Electrons as charge carriers in tetragonal Ag$_2$InBSe$_4$ [#82] was studied in HSE06 + spin-orbit coupling, where its highest power factor over relaxation time (300 K) equals 1.4 ×10¹⁰ W/(m K² s), its highest power factor over relaxation time (600 K) equals 3.9 ×10¹⁰ W/(m K² s) and its highest power factor over relaxation time (900 K) equals 6.9 ×10¹⁰ W/(m K² s).